In2(CN2)3 (R-3c) by r2SCAN+rVV10 → mass density 3.80 g/cc, E_hull (compound itself excluded from the hull) 1 meV/atom, energy of cohesion 5.27 eV per atom
AgHf12Sn3O32 (P1, No. 1) by r²SCAN → mass density 8.87 g/cc, E_hull (compound itself excluded from the hull) 75 meV/atom, energy of cohesion 6.88 eV per atom
CaAsI (P2_1/m, No. 11) by r²SCAN → mass density 4.43 g/cc, E_hull (compound itself excluded from the hull) 27 meV/atom, energy of cohesion 3.42 eV per atom, density of states at the Fermi energy 0.09 per eV per atom
BaAuSn3 (I4mm) by r²SCAN → mass density 8.02 g/cc, E_hull (compound itself excluded from the hull) -18 meV/atom, energy of cohesion 3.61 eV per atom, density of states at the Fermi energy 0.23 per eV per atom
BaLa2MnO5 (P4/mbm, No. 127) by r²SCAN → mass density 6.39 g/cc, energy of cohesion 6.06 eV per atom
Ti2TaO6 (P4_2/mnm, No. 136) by r²SCAN → mass density 6.26 g/cc, E_hull (compound itself excluded from the hull) -5 meV/atom, energy of cohesion 7.03 eV per atom, density of states at the Fermi energy 0.17 per eV per atom
Pt3Te2 (Cmcm) by r²SCAN → mass density 13.75 g/cc, E_hull (compound itself excluded from the hull) 231 meV/atom, energy of cohesion 4.39 eV per atom, density of states at the Fermi energy 0.52 per eV per atom
Cu5S4 (R3m, No. 160) by r2SCAN+rVV10 → mass density 5.11 g/cc, E_hull (compound itself excluded from the hull) 51 meV/atom, energy of cohesion 3.89 eV per atom, density of states at the Fermi energy 0.24 per eV per atom
Ru2VGa (Fm-3m) by GGA-PBEsol → mass density 10.19 g/cc, E_hull (compound itself excluded from the hull) -114 meV/atom, density of states at the Fermi energy 0.19 per eV per atom
CaZn3Ga (I4mm, No. 107) by r²SCAN → mass density 5.45 g/cc, E_hull (compound itself excluded from the hull) 22 meV/atom, energy of cohesion 2.20 eV per atom, density of states at the Fermi energy 0.39 per eV per atom
Ta4W5 (I4/mmm, No. 139) by r²SCAN → mass density 18.15 g/cc, E_hull (compound itself excluded from the hull) 39 meV/atom, energy of cohesion 8.04 eV per atom, density of states at the Fermi energy 0.60 per eV per atom
BaSnAs2 (I4/mcm, No. 140) by r2SCAN+rVV10 → mass density 6.00 g/cc, E_hull (compound itself excluded from the hull) 1 meV/atom, energy of cohesion 3.75 eV per atom, density of states at the Fermi energy 0.02 per eV per atom